formula, space group, system, functional, remark, result
sapphire (aluminium oxide), -, "hydrogen-vacancy pair (H_i–V_Al), charge -2, C1 symmetry, local vibrational mode: the 3rd highest of 3, a bend or wag of H across its bond to O", r²SCAN, -, harmonic wavenumber 934 cm-1
amorphous-phase InGaZnO4, -, "O atom (bonded to 1 In, 1 Ga and 1 Zn; 2.11 Å from the defect) at an O vacancy (charge +2; the missing O was bonded to 2 In and 2 Zn; nearest metals Zn at 2.2 Å, In at 2.4 Å, In at 2.4 Å, Ga at 3.0 Å and Zn at 3.5 Å)", LAK on r2SCAN geometries, such values missed their lab check; a learned potential made the glass; includes a lasting rearrangement of the glass, quadrupole coupling C_Q of ¹⁷O 3.18 MHz
tantalum heminitride, P-31m, ruthenium at the tantalum position (RuTa), r²SCAN, -, Bader charge of Ru -0.26 e; magnetic moment of Ru 0.0 μB; relaxation volume -2.3 Å³; shortest Ru-N distance 2.07 Å
"thermal Ir ALD (substrate: Ir(111), pulse order: Ir(C2H4)2(acac), NH3, H2)", -, "doses: 10 Pa for 2 s then 100 Pa for 10 s then 100 Pa for 10 s, with 5 s purges, acac: acetylacetonate", a mean-field microkinetic model on optB88-vdW//rev-vdW-DF2 (worse than guessing on published processes), "this model missed its lab check; the model has no sink for the precursor's carbon, so any that stays limits growth; unlimited, CVD-like growth from an endless supply of gas, with solid C favoured", net Ir growth per cycle (400 °C) 3.7 atoms/nm²
bare Ru(0001), -, "reaction Hf(NMe2)4 → C8H23HfN4* + H* (by C-H scission; Hf(NMe2)4 = tetrakis(dimethylamido)hafnium) at a full inhibitor layer of bis(dimethylamino)dimethylsilane (bound by SiMe2(NMe2)2 → SiC6H17N2* + ½ H2; 1.9 per nm²), 1.57 nm² cell, gas at 10 Pa", transition-state theory on optB88-vdW//r2SCAN+rVV10, "not checked against measurements; assumes that the H is carried off; the inhibitors move aside, over an unknown barrier; with estimated vibrations", "log10 of the net rate per site in s⁻¹, ignoring competing reactions (150 °C) -11.6; log10 of the net rate per site in s⁻¹, ignoring competing reactions (250 °C) -10.7; log10 of the net rate per site in s⁻¹, ignoring competing reactions (350 °C) -10.0"
"H2/Si0.5Ge0.5(100) with OH bonded to the dimer Si and H bonded to the dimer Ge, alternating from side to side along the row", -, "undissociated, 0.82 molecules/nm²", r2SCAN+rVV10, not checked against measurements; one random arrangement of the alloy, adsorption energy (negative if bound) -0.07 eV
4H-carborundum, -, "boron interstitial (B_i), 4H polytype, charge +2, spin 1/2, about C3v symmetry, nucleus: C with 1 B at 1.67 Å and 4 Si at 1.94 to 2.02 Å, 1.67 Å from the atom with the most spin, mean of 3 alike", HSE06, -, isotropic ¹³C hyperfine coupling a 2.60 MHz; axial ¹³C hyperfine coupling b (A∥ = a + 2b) 4.52 MHz; net spin on the atom (in its Voronoi cell) 0.046 electrons; net p spin on the atom (in its PAW sphere) 0.014 electrons
O interstitial in amorphous In-Ga-Zn-O (In:Ga:Zn = 1:1:2), -, "site with a peroxo bridge for q = 0, linking two Ga (1.89, 1.97 Å) on one O to Zn (2.10 Å) and In (2.14 Å) on the other", HSE06, "a learned potential made the glass; not checked against measurements, and a related check on crystals missed; a single hole may be bound too weakly; one site in one model; includes a lasting rearrangement of the glass", transition level below conduction band (-1/-2) 1.44 eV; transition level above valence band (-1/-2) 1.13 eV
CH3C* dissociation into CH3* and C* on the Si-terminated PtSi(011) surface (lattice parameters b < a < c), -, -, harmonic transition-state theory on r2SCAN+rVV10//rev-vdW-DF2, the same calculation in rev-vdW-DF2 missed its lab check on barriers, "log10 of the backward rate constant in s⁻¹ (300 °C, per site at unit coverages) -9.4"
"bare CoSi2(111), ending in a Si-Co-Si trilayer", -, "N atom (bonded to 2 C and Ti) of intact adsorbed Ti(NMe2)4, coverage 0.91 per nm²", r2SCAN ΔSCF on r2SCAN+rVV10 geometries, not checked against measurements, "initial-state part of the N 1s shift (relative to N bonded to 2 C and Ti in gaseous Ti(NMe2)4, after adding the adsorbate-free surface's work function) 2.35 eV"
low quartz (silicon dioxide), -, "oxygen-zirconium pair (O_i–Zr_Si), charge +2, spin 1, about C1 symmetry, nucleus: O with 2 Si at 1.62 Å, 2.85 Å from the atom with the most spin", r2SCAN on HSE06 geometries, -, quadrupole coupling eQVzz/h of ¹⁷O -5.05 MHz; net spin on the atom (in its Voronoi cell) 0.014 electrons
"aqueous cleavage of the Zn-O bond of Zn(OH)(H2O)2-OZn(OH)(H2O)2 (a cluster model of an oxide of In, Ga, Zn or Sn, such as IGZO or ITO) by acetic acid", -, "explicit solvation by 3 further H2O, 1 mol dm⁻³ etchant, mechanism in which the metal first coordinates the new ligand", r2SCAN-D4/SMD//B3LYP-D4, "this method missed its lab check; the metal has fewer neighbors than in many solids, so may react far more easily than its film; the metal may hold too few waters; ωB97M-V's barriers on metals are below measured ones; forms with a further bridge, which can be much lower, were left out", "Gibbs energy barrier at 25 °C (largest rise from the reactants or any minimum reached first) 28.4 kJ/mol; log10 of the Eyring rate per bond in s⁻¹ (25 °C, 1 mol/L of etchant) 7.8"
anatase-TiO2 (101) surface without adsorbates, -, "reaction MoO2Cl* → MoO2* + Cl* (further dissociation; following MoO2Cl2 → MoO2Cl* + Cl*; the grafted Mo is bonded to two O of the surface), 1.16 nm² surface cell", r2SCAN+rVV10, -, Mo-Cl distance at the transition state (a bond that the reaction breaks) 2.72 Å; lower bound on the transition state's imaginary frequency 120 cm-1
"Br/Si(001)-(2×1), Br-covered everywhere but the reaction site", -, "reaction SiH3CH3(g) → SiH2CH3* + H* (dissociative adsorption) at the two atoms of one dimer (bare Si and bare Si), 2.36 nm² surface cell", transition-state theory on HSE06-D3(BJ)//r2SCAN+rVV10, r2SCAN+rVV10 missed its lab check on barriers, "log10 of the rate of crossing the barrier in s⁻¹ (from the gas at 1 Torr, per free site, 600 °C) 4.7; log10 of the rate of crossing the barrier in s⁻¹ (from the gas at 1 Torr, per free site, 800 °C) 4.2; log10 of the rate of crossing the barrier in s⁻¹ (from the gas at 1 Torr, per free site, 1000 °C) 3.9; log10 of the rate constant of crossing the barrier in s⁻¹ (from the adsorbed state, 400 °C) 10.5; log10 of the rate constant of crossing the barrier in s⁻¹ (from the adsorbed state, 600 °C) 11.0; log10 of the rate constant of crossing the barrier in s⁻¹ (from the adsorbed state, 800 °C) 11.3"
the reaction Mo((CH3)3CN)2(N(CH3)2)2(g) + 6 O2(g) → Mo(s) + 12 CO(g) + 15 H2(g) + 2 N2(g), -, -, ωB97M(2) with measured sublimation enthalpies, the same calculation in ωB97M-V missed its lab check, reaction enthalpy at 298 K -11.74 eV
amorphous-phase In2O3, -, "O atom (bonded to 4 In; 3.93 Å from the defect) at an O vacancy holding two H (charge +2; as one H on metal and a hydroxyl; the missing O was bonded to 4 In; nearest metals In at 2.1 Å, In at 2.5 Å, In at 2.8 Å, In at 2.9 Å and In at 3.5 Å)", LAK on r2SCAN geometries, such values missed their lab check; a learned potential made the glass, quadrupole coupling C_Q of ¹⁷O -2.55 MHz
gold, Fm-3m, "suspended (111)-oriented film, 4.05 nm in thickness,, number of atomic layers: 17, T: 300 K, transport axis: [1-21]", RPBE on rescaled r2SCAN geometries, not checked against measurements, ballistic conductance per width (Fermi level shifted by -0.2 eV) 41.4 G₀/nm; ballistic conductance per width (Fermi level shifted by -0.1 eV) 41.9 G₀/nm; ballistic conductance per width (Fermi level shifted by +0.1 eV) 43.0 G₀/nm; ballistic conductance per width (Fermi level shifted by +0.2 eV) 43.3 G₀/nm
gas-phase reaction IrF5 → IrF4 + F, -, -, a collision-limit estimate on PBE0-D3(BJ), not checked against measurements, log10 of an upper bound on the high-pressure rate constant in s⁻¹ (200 °C) -3.0; log10 of an upper bound on the high-pressure rate constant in s⁻¹ (300 °C) 0.3; log10 of an upper bound on the high-pressure rate constant in s⁻¹ (400 °C) 2.7
gas-phase EI fragmentation pathway SiH2(OH)2 + e⁻ → SiH(OH)2 + H⁺ + 2e⁻, -, -, B2GP-PLYP-D3(BJ)//ωB97X-D3(BJ), not checked against measurements, thermochemical threshold energy at 0 K 17.52 eV
Co-doped polar orthorhombic ZrO2 (Pca2₁) with Co on 3.12% of cation sites and charge-compensating vacancies on 1.56% of O sites, -, "fully relaxed, one Zr31CoO63 SQS, lowest unconstrained polarization switching pathway found for 32 f.u.", r2SCAN+rVV10, not checked against measurements, switching barrier 28.3 meV per formula unit
SiO2 on Si0.75Ge0.25(110) pseudomorphic to Si, -, O atom (bonded to 2 Si at 1.62 to 1.64 Å with an angle of 151°; 0.5 Å into the amorphous SiO2 from the interface) in a stack, r2SCAN ΔSCF on HSE06 geometries, atoms' shifts narrowly missed their lab check; one small model of the interface, core-level O 1s binding-energy shift (relative to the mean line inside the amorphous SiO2) -0.98 eV
"slab model of the monoclinic Hf0.5Zr0.5O2 (010) surface (P21/c, free-standing, 6 cation layers)", -, "Hf and Zr planes interleaved one by one, top and bottom faces each gaining 1 O as peroxide per 27 Å² cell", r2SCAN+rVV10, not checked against measurements; the k-mesh can miss a band edge, ionisation energy (mean of both faces) 8.00 eV; electron affinity (mean of both faces) 4.04 eV; computed band gap (counting any surface states) 3.95 eV
"initially bare Cu(100), after adsorbing 11.8 Br per nm²", -, 1.01 nm² cell, r2SCAN+rVV10, "a rebuilt layer, which a real surface needn't reach; from a provisional projection", mean ICOHP of the intact back bonds to Cu before the modification (lifted surface Cu bonded to 3 Br of the added atoms) -1.09 eV; mean ICOHP of the intact back bonds to Cu after the modification (lifted surface Cu bonded to 3 Br of the added atoms) -0.65 eV
polar orthorhombic hafnium dioxide, Pca2_1, "nickel interstitial (Ni_i), chemical potentials referenced to the elemental phases", r2SCAN with HSE06 band edges, a lower state may be missing; not checked against measurements, formation energy with Fermi level in mid gap 3.21 eV; most stable charge with Fermi level in mid gap 1 e